{"formula": "V2Nb3HfN6", "sg": "P3m1, trigonal", "case": "neutral Va_N (site 1 of 6), 48 atoms per supercell, pure elements as reference", "xc": "r²SCAN", "defect formation enthalpy ΔHf [eV]": 2.61}
{"formula": "Mg4Te3SO16", "sg": "P-43m, cubic", "xc": "GGA-PBEsol", "optical transition energy (median) [eV]": 8.959}
{"formula": "(100)-oriented AlPd2LaMg surface", "sg": "P4/nmm, tetragonal", "case": "8.5 Å thin film", "xc": "WC", "DOS near EF (about ±0.2 eV) [states/eV per atom]": 0.621}
{"formula": "La2Si2O7 (lanthanum disilicate)", "sg": "P1, triclinic", "case": "Se_O (site 1 of 14), 1 out of 28", "xc": "HSE", "computed largest Eg near the Fermi energy [eV]": 4.943, "computed E_LUMO − E_HOMO [eV]": 4.943}
{"formula": "AlB2-type tantalum diboride", "case": "Nb_Ta, 1 out of 8", "xc": "r²SCAN", "lattice parameter along the a axis [Å]": 3.092, "c lattice constant [Å]": 3.317, "average nearest-neighbor distance at the 12-coordinate dopant site [Å]": 2.440, "volumetric strain based on volume per atom [%]": 0.119}
{"formula": "(100)-oriented SnInMg2Sr surface", "sg": "I4mm, tetragonal", "case": "11.7 Å thin film", "xc": "GGA-PBEsol", "DOS near EF (about ±0.2 eV) [states/eV per atom]": 0.335}
{"formula": "Ta2W", "sg": "I4/mmm", "case": "(001) surface, 19.5 Å film", "xc": "HSE", "vacuum work function [eV]": 3.94}
{"formula": "KNaGe2As2", "sg": "P3m1", "xc": "TASK", "directionally averaged hole effective mass (harmonic mean) [m0]": 0.545}